formula, space group, case, theory, result
orthorhombic GaAlTe₃, Cmc2₁, -, LDA, hole effective mass m_h* harmonically averaged over directions 0.506 m_0
tetragonal Fe₇Pt₂Co₅, P4/mmm, P = 12 GPa, MS-B86bl, magnetization M 2.08 μB/atom
La2PdAs2, P63/mmc, at 1.5 GPa, r²SCAN+SOC, electronic DOS in a window of about ±0.2 eV centered on the Fermi energy 0.175 states/eV per atom
tetragonal Ba₂MgS₂Br₂, I4/mmm, -, HSE06, calculated bandgap 3.45 eV